Within PBE, Pb6CdZnSe8 in P2/m (-1.5% biaxial strain in the (001) plane) is found to have a lattice constant a of 7.226 Å, a lattice constant b of 4.284 Å, a lattice constant c of 14.41 Å, a density of 7.767 g/cm³, a mean distance to the nearest neighbour of 2.889 Å and a shortest distance from Zn to its first shell of neighbours of 2.562 Å.
A nanosheet of HfSnSe2Te2 (in-plane uniaxial ε = +4%, ⊥ shortest lattice translation) was studied in r2SCAN (remark: doubtful), where its work function equals 5.71 eV.